Calculated properties

At the HSE06 level, cubic CsNaS (space group #198) shows a computed E_gap of 3.09 eV.
At the r2SCANh level, calcite LuBO3 shows a net spin moment of 0.00 μ_B/atom.